Within r2SCAN+SOC, the (10$\bar{1}$0) surface of Hf$_6$VAs$_2$ (P$\bar{6}$2m) (6.4 Å thick film) (remark: doubtful: it includes the strain energy of another functional's geometry) is found to have a surface energy of 1.64 J m⁻². Within vdW-DF-cx, the (110) surface of WNi$_3$Zn$_2$ (P4/mmm) (5.6 Å thick film) is found to have a DOS near E$_F$ (about ±0.2 eV) of 0.704 states/eV per atom. A Sn-for-Sb substitution (SnSb) in Sr$_2$SbBr (R$\bar{3}$m) (1 in every 7 substituted) was studied in r2SCAN, where its cell parameter a equals 4.791 Å, its lattice parameter c equals 22.43 Å, its ⟨d$_{NN}$⟩ (dopant site, 6-fold coordination) equals 3.275 Å and its change in average atomic volume equals 0.164 %. A N-for-O substitution (NO) (3-fold site) in Rb$_2$H$_2$SeO$_2$Cl$_4$ (Cmc2$_1$) (1 in every 8 substituted) was studied in PBEsol (remark: doubtful: the cell's symmetry or starting geometry may have kept it from a lower structure), where its substitution energy E$_{sub}$ equals 4.75 eV.